Y2TaRu3 (space group #65); r2SCAN meta-GGA; reflectance (450 nm) 46 %; reflectance (550 nm) 48 %; reflectance (633 nm) 52 %; reflectance (650 nm) 53 %
Ca2Rh3Si (space group #194); r2SCAN meta-GGA; reflectance (450 nm) 52 %; reflectance (550 nm) 58 %; reflectance (633 nm) 57 %; reflectance (650 nm) 57 %
YGe2 (space group #65); r2SCAN meta-GGA; reflectance (450 nm) 47 %; reflectance (550 nm) 47 %; reflectance (633 nm) 56 %; reflectance (650 nm) 57 %
Y3Zr7Ir4 (space group #12); r2SCAN meta-GGA; reflectance (450 nm) 44 %; reflectance (550 nm) 49 %; reflectance (633 nm) 52 %; reflectance (650 nm) 52 %
SrLaPdGe2 (space group C2/m); r2SCAN meta-GGA; reflectance (450 nm) 40 %; reflectance (550 nm) 42 %; reflectance (633 nm) 45 %; reflectance (650 nm) 45 %
Hf3CuAl3Ge2 (space group #189); r2SCAN meta-GGA; reflectance (450 nm) 54 %; reflectance (550 nm) 53 %; reflectance (633 nm) 53 %; reflectance (650 nm) 53 %
CaSc3Pt8 (space group #160); r2SCAN meta-GGA; reflectance (450 nm) 64 %; reflectance (550 nm) 63 %; reflectance (633 nm) 62 %; reflectance (650 nm) 62 %
ordered Hf1.5Zr0.5Ni (space group #63); r2SCAN meta-GGA; reflectance (450 nm) 53 %; reflectance (550 nm) 60 %; reflectance (633 nm) 62 %; reflectance (650 nm) 63 %
Cs2Pd2Au (space group R-3m); r2SCAN+rVV10; reflectance (450 nm) 31 %; reflectance (550 nm) 36 %; reflectance (633 nm) 40 %; reflectance (650 nm) 41 %
MgCuAu2 (space group #123); r2SCAN meta-GGA; reflectance (450 nm) 64 %; reflectance (550 nm) 62 %; reflectance (633 nm) 75 %; reflectance (650 nm) 78 %
Hf3Nb3Sn2 (space group #155); r2SCAN meta-GGA; reflectance (450 nm) 49 %; reflectance (550 nm) 55 %; reflectance (633 nm) 55 %; reflectance (650 nm) 55 %
ScMg2Ni (space group #139); r2SCAN meta-GGA; reflectance (450 nm) 51 %; reflectance (550 nm) 52 %; reflectance (633 nm) 52 %; reflectance (650 nm) 53 %
TiNiCuZn (space group #216); r2SCAN meta-GGA; reflectance (450 nm) 46 %; reflectance (550 nm) 52 %; reflectance (633 nm) 50 %; reflectance (650 nm) 48 %
BaAgIn2 (space group #63); r2SCAN meta-GGA; reflectance (450 nm) 54 %; reflectance (550 nm) 54 %; reflectance (633 nm) 51 %; reflectance (650 nm) 51 %
ScTe2 (space group Immm); r2SCAN+rVV10; reflectance (450 nm) 42 %; reflectance (550 nm) 37 %; reflectance (633 nm) 35 %; reflectance (650 nm) 36 %
MnFeAl2 (space group #47); r2SCAN meta-GGA; reflectance (450 nm) 49 %; reflectance (550 nm) 48 %; reflectance (633 nm) 47 %; reflectance (650 nm) 47 %